DFT results

With r²SCAN, we obtain for TlTi5Se8 in C2/m a permittivity at 633 nm (ε1) of 8.4 and a permittivity at 633 nm (ε2) of 7.3.

With r²SCAN, we obtain for FeRuIr2 in P4/mmm a reflectance (450 nm) of 70 %, a reflectance (550 nm) of 72 %, a reflectance (633 nm) of 71 % and a reflectance (650 nm) of 71 %.

Calculations on AlB<sub>2</sub>Rh<sub>5</sub>Y<sub>2</sub> in P4/mbm with r²SCAN yield a plasma frequency of 3.02 eV, a rms Fermi velocity of 4.30 ×10⁵ m/s, a resistivity times mean free path of 24.7 ×10⁻¹⁶ Ω m², a lowest plasma frequency of 2.49 eV, a highest plasma frequency of 3.87 eV and a resistivity times mean free path along best axis of 14.8 ×10⁻¹⁶ Ω m².

Calculations on AgRhSr in Imma with r²SCAN yield an electrons per atom (filled shells, Rh 4d) of 8.8, a band centre from the Fermi level (filled shells, Rh 4d) of -1.67 eV, an electrons per atom (filled shells, Ag 4d) of 9.8 and a band centre from the Fermi level (filled shells, Ag 4d) of -5.13 eV.

Calculations on F<sub>6</sub>FrMnV in Imma with r2SCAN+U yield a volume of 16.8 Å³/atom.

Calculations on ScTi2Al5 in I4/mmm with r²SCAN yield a states at the Fermi level of 0.54 per eV per atom.

Calculations on Li<sub>2</sub>PbS<sub>4</sub>Si in I-42m with HSE06 yield a calculated band gap of 3.05 eV. When it is measured, the band gap is 2.51 eV (tetragonal).

With r²SCAN, we obtain for AmF<sub>6</sub>Fr<sub>2</sub>Rb in R-3m a site moments (Am) of 5.37 μB.

Calculations on Al<sub>2</sub>InPt<sub>8</sub> in C2/m with r²SCAN yield a permittivity at 633 nm (ε1) of -7.5 and a permittivity at 633 nm (ε2) of 23.

Calculations on GaPd<sub>5</sub>Te in P4/mmm with r²SCAN yield a colour CIELAB (L*) of 84, a colour CIELAB (a*) of 3, a colour CIELAB (b*) of 5 and a colour CIELAB (C*) of 5.

Calculations on Sn-119 Moessbauer spectrometry of Ir<sub>6</sub>SnZn<sub>5</sub> in Immm with r²SCAN yield an isomer shift against CaSnO3 or SnO2 (Sn) of 1.02 mm/s, a quadrupole splitting (Sn) of -0.04 mm/s, a field gradient Vzz (Sn) of 0.49 ×10²¹ V/m² and a field gradient's asymmetry (Sn) of 0.33.

With r²SCAN, we obtain for Ni<sub>14</sub>VZn in P4/mmm a plasma frequency of 3.48 eV, a rms Fermi velocity of 2.26 ×10⁵ m/s, a resistivity times mean free path of 12.1 ×10⁻¹⁶ Ω m², a lowest plasma frequency of 2.93 eV, a highest plasma frequency of 3.72 eV and a resistivity times mean free path along best axis of 11.5 ×10⁻¹⁶ Ω m².